Calculated properties

| formula | theory | remark | result |
|---|---|---|---|
| orthorhombic ZrPtGe (001) on top of cubic V3Sn (111) | r2SCAN+rVV10 | - | interfacial work of separation 4.07 J m-2; minimum atom–atom distance between film and substrate 2.50 Å; contact potential difference V_CPD 0.451 eV |
| cubic CdS (110) on top of chalcopyrite CuAlTe2 (110) | r2SCAN+rVV10 | - | interfacial work of separation 1.13 J m-2; minimum atom–atom distance between film and substrate 2.26 Å; interface dipole potential step ΔV -0.0647 eV |
| kagome CoSn (10-10) on top of orthorhombic ZnGeN2 (120) | r2SCAN+rVV10 | this method failed a lab check: work of separation | interfacial work of separation 2.10 J m-2 |
| tetragonal ZnSnP2 (100) on top of tetragonal Pb2ZrTiO6 (110) [perovskite (100)] | r2SCAN+rVV10 | - | interfacial work of separation 0.426 J m-2; minimum atom–atom distance between film and substrate 2.64 Å; interface dipole potential step ΔV -0.593 eV |
| B2 HoRh (110)/spinel Mg2GeO4 (110) interface | r2SCAN+rVV10 with HSE06 band edges | this method failed a lab check: a barrier's change between two metals on one substrate; 4f levels left out | electron injection barrier 0.883 eV; hole injection barrier 4.37 eV |
| tetragonal Ba2ZrO4 (001) on top of L-Mg2NF (001), fit 2 | r2SCAN+rVV10 | - | interfacial work of separation 0.852 J m-2; minimum atom–atom distance between film and substrate 2.09 Å; interface dipole potential step ΔV -2.11 eV |
| 2D heterostructure SnSb2Te4/WS2 | HSE06 with r2SCAN's spin-orbit shift | - | computed Eg(WS2) 2.04 eV; computed Eg(SnSb2Te4) 0.585 eV |
| rhombohedral Bi2Se3 (0001) on top of orthorhombic Y3TaO7 (110) | r2SCAN+rVV10 | - | interfacial work of separation 0.603 J m-2; minimum atom–atom distance between film and substrate 2.07 Å; interface dipole potential step ΔV 0.521 eV |
| hexagonal Nb5N6 (0001) on top of tetragonal WSi2 (110) | r2SCAN+rVV10 | - | interfacial work of separation 2.42 J m-2; minimum atom–atom distance between film and substrate 2.76 Å; contact potential difference V_CPD -0.820 eV |
| Sc2O3 (110)–TiN (001) interface | r2SCAN+rVV10 with HSE06 band edges | - | electron injection barrier 1.39 eV |
| cubic ScAl3 (111)/rhombohedral MgTiO3 (0001) interface | r2SCAN+rVV10 with HSE06 band edges | this method failed a lab check: a barrier's change between two metals on one substrate | electron injection barrier 0.541 eV; hole injection barrier 4.73 eV |
| cubic LaPd3 (110)/orthorhombic BiInO3 (010) interface | r2SCAN+rVV10 with HSE06 band edges | this method failed a lab check: a barrier's change between two metals on one substrate | electron injection barrier 1.50 eV; hole injection barrier 2.34 eV |
| cubic CoAl2O4 (110)/cubic AlAs (110) interface | r2SCAN+rVV10 with HSE06 band edges | - | valence-band edge of CoAl2O4 above that of AlAs -1.97 eV; conduction-band edge of CoAl2O4 above that of AlAs 1.14 eV |
| hexagonal AuSn (10-11) on top of cubic ScAuSn (100) | r2SCAN+rVV10 | this method failed a lab check: work of separation | interfacial work of separation 2.04 J m-2 |
| spinel MgIn2S4 (100) on top of cubic SrTiO3 (100) | r2SCAN+rVV10 | - | interfacial work of separation 0.621 J m-2; minimum atom–atom distance between film and substrate 2.16 Å; interface dipole potential step ΔV 1.16 eV |
| tetragonal NbP (101) on top of orthorhombic ZrPtGe (001) | r2SCAN+rVV10 | - | interfacial work of separation 3.20 J m-2; minimum atom–atom distance between film and substrate 2.33 Å; contact potential difference V_CPD -0.00330 eV |